K2AuH5 (I4mm)
functional: PET-OMat-S (machine-learned potential)
volume: 17.9 Å³ per atom

Zr3Mo (No. 129)
functional: DFT-LDA
volume: 19.6 Å³ per atom